When Pt1 S1 Se1 [Pm] (ordered Pm structure with 46% unlike-atom pairs) is calculated with LDA (remark: doubtful: it includes the strain energy of another functional's geometry), the total energy with respect to the P2/m configuration with 67% unlike-atom pairs is 9.662 meV/atom. We ran LDA on Au3 Cu3 Pt2 [P2/m] (ordered P2/m structure with 53% unlike-atom pairs) (remark: doubtful: it includes the strain energy of another functional's geometry) and found that its total energy with respect to the P2/m configuration with 67% unlike-atom pairs is 57.53 meV/atom.